Calculated properties

The P interstitial in titanium monocarbide (TiC) [Fm-3m, No. 225] (P kicks out one C and occupies its site, P2 partial pressure of 1 bar, neglecting compound formation) was studied in r2SCAN+rVV10 on rescaled r2SCAN geometries (remark: not checked against measurements; the lowest interstitial has a host atom off its site, which may take a high barrier to reach; in the undisturbed crystal it would dissolve less, bind to vacancies more strongly and perhaps move faster), where its log10 of the solubility in P atoms per host atom (100 °C) equals -46.7, its log10 of the solubility in P atoms per host atom (400 °C) equals -27.6 and its log10 of the solubility in P atoms per host atom (800 °C) equals -18.8. Within r2SCAN+rVV10 on rescaled r2SCAN geometries, interstitial P in WC [P-6m2] (P takes a site of C and pushes that atom out, under 1 bar of P2, if no compound forms) (remark: not checked against measurements; the small cell strains the interstitial, raising its energy) is found to have a log10 of the solubility in P atoms per host atom (100 °C) of -71.7, a log10 of the solubility in P atoms per host atom (400 °C) of -41.8 and a log10 of the solubility in P atoms per host atom (800 °C) of -27.9. Within RPBE on rescaled r2SCAN geometries, the P interstitial in tungsten (W) [Pm-3n, No. 223] (PH3/H2 atmosphere at 1 bar per gas, in the absence of compound formation) (remark: not checked against measurements) is found to have a log10 of the solubility in P atoms per host atom (100 °C) of -50.9, a log10 of the solubility in P atoms per host atom (400 °C) of -28.1 and a log10 of the solubility in P atoms per host atom (800 °C) of -17.4. The P interstitial in tantalum metal (Ta) [Im-3m, No. 229] (PH3/H2 atmosphere at 1 bar per gas, in the absence of compound formation) was studied in DFT (r2SCAN) (remark: not checked against measurements; beyond the dilute limit, so only a formal value), where its log10 of the solubility in P atoms per host atom (100 °C) equals -0.1, its log10 of the solubility in P atoms per host atom (400 °C) equals 0.4 and its log10 of the solubility in P atoms per host atom (800 °C) equals 0.7. Within DFT (r2SCAN), the P interstitial in rhodium aluminide (RhAl) [Pm-3m, No. 221] (in equilibrium with P2 at 1 bar, compound phases excluded) (remark: not checked against measurements; the small cell strains the interstitial, raising its energy) is found to have a log10 of the solubility in P atoms per host atom (100 °C) of -71.1, a log10 of the solubility in P atoms per host atom (400 °C) of -41.3 and a log10 of the solubility in P atoms per host atom (800 °C) of -27.4.